Simulation summary

- B2 TaRu [Pm$\bar{3}$m, no. 221]: r²SCAN crystal density 14.86 g/cm^3, formation energy ΔE$_{cp}$ relative to the most competing phases 99 meV per atom, energy of cohesion 7.42 eV/atom, electronic density of states at the Fermi level N(E$_{F}$) 1.00 per eV per atom; vs experiment: TaRu (L1_0, P4/mmm): density 14.83 g/cm³
- hexagonal lanthanum chloride: r²SCAN+rVV10 crystal density 3.87 g/cm^3, formation energy ΔE$_{cp}$ relative to the most competing phases -456 meV per atom, energy of cohesion 4.91 eV/atom; vs experiment: density 3.86 g/cm³ (single crystal), cohesive energy 4.84 eV per atom (heats of formation)
- MgFe$_{2}$Co$_{2}$Si$_{3}$ [P$\bar{4}$m2, no. 115]: r²SCAN crystal density 6.49 g/cm^3, energy of cohesion 4.54 eV/atom, electronic density of states at the Fermi level N(E$_{F}$) 0.205 per eV per atom
- PtSi$_{2}$P$_{2}$ [P2$_{1}$, no. 4]: r²SCAN crystal density 6.20 g/cm^3, energy of cohesion 4.83 eV/atom, electronic density of states at the Fermi level N(E$_{F}$) 0.033 per eV per atom
- YMgPd2 [Fm-3m]: GGA-PBEsol crystal density 7.33 g/cm^3, electronic density of states at the Fermi level N(E$_{F}$) 0.52 per eV per atom
- Tl$_{3}$MoO$_{4}$(HSeO$_{3}$)·2H$_{2}$O [P1, no. 1]: r²SCAN+rVV10 crystal density 5.37 g/cm^3, formation energy ΔE$_{cp}$ relative to the most competing phases 37 meV per atom, energy of cohesion 4.01 eV/atom
- mercury(II) metavanadate [C2/m, no. 12]: r²SCAN+rVV10 crystal density 6.11 g/cm^3, formation energy ΔE$_{cp}$ relative to the most competing phases 6 meV per atom, energy of cohesion 5.17 eV/atom
- BiTh2AsN2 [Amm2]: r²SCAN+rVV10 crystal density 9.49 g/cm^3, energy of cohesion 6.17 eV/atom, electronic density of states at the Fermi level N(E$_{F}$) 0.028 per eV per atom